U2N2Se (P-3m1): theory against experiment

### Lattice constant c
| source | value | notes |
|---|---|---|
| lab | 6.867 Å | Ce2O2S type, neutron diffraction |
| GGA-PBEsol | 6.696 Å | calculated |

### Lattice constant a
| source | value | notes |
|---|---|---|
| lab | 3.863 Å | Ce2O2S type, neutron diffraction |
| GGA-PBEsol | 3.788 Å | calculated |